[r²SCAN] 4H-SiC, Ru interstitial (Ru_i), N↑ − N↓ equivalent to 0 μB at q = 0 and 1 μB at q = -1 (remark: one charge is never the lowest (negative U); such barriers missed their lab check, and real ones can be far lower): Marcus barrier for conduction-band electron capture by the 0 charge state = 0.03 eV, Marcus barrier for valence-band hole capture by the -1 charge state = 0.53 eV
[DD-r²SCAN] h-BN in P63/mmc, Be dopant on a B site (Be_B), N↑ − N↓ equivalent to 1 μB at q = 0 and 0 μB at q = -1 (remark: such barriers missed their lab check, and real ones can be far lower): Marcus barrier for valence-band hole capture by the -1 charge state = 0.33 eV